First-principles data

With r²SCAN+rVV10, we obtain for an anatase cell of 8 TiO₂ units in which scandium replaces 4 of the titanium atoms and 2 oxygen atoms are missing (most stable of the configurations tested, unstressed C2/m structure) (remark: not checked against measurements; the anatase cell is partly reconstructed) an average distance from Sc to its bonded neighbors of 2.112 Å, a shortest Sc–ligand distance of 2.044 Å, an effective coordination number of Sc of 5.9, a maximum displacement of scandium atoms from their ideal sites of 1.00 Å, an average distance from Ti to its bonded neighbors of 1.841 Å and a shortest Ti–ligand distance of 1.794 Å.

Calculations on perovskite SrHfO₃ with 1 Sc_Hf and 1 Nb_Hf substitutions in 8 formula units (most stable of the configurations tested, unstressed P1̄ structure) with r²SCAN+rVV10 (remark: not checked against measurements) yield an average distance from Sc to its bonded neighbors of 2.096 Å, a shortest Sc–ligand distance of 2.074 Å, an effective coordination number of Sc of 5.9, a maximum displacement of scandium atoms from their ideal sites of 0.00 Å and a maximum displacement of oxygen atoms from their ideal sites of 0.45 Å.

With r²SCAN+rVV10, we obtain for α-PbO₂-structured TiO₂ with 1 Ti replaced by Sc and 1 O replaced by Cl in a cell of 8 formula units (most stable configuration found, fully relaxed cell, P1 symmetry) (remark: not checked against measurements; the α-PbO2-type cell's phonons weren't tested) an average distance from Sc to its bonded neighbors of 2.118 Å, an effective coordination number of Sc of 5.7, an average distance from Ti to its bonded neighbors of 1.918 Å and an effective coordination number of Ti of 4.9.